Simulation summary

cubic HfPdZnAl (space group #216)
functional: DFT (r2SCAN)
spectral reflectance R(λ) at 450 nm: 39 %
spectral reflectance R(λ) at 550 nm: 45 %
spectral reflectance R(λ) at 633 nm: 54 %
spectral reflectance R(λ) at 650 nm: 56 %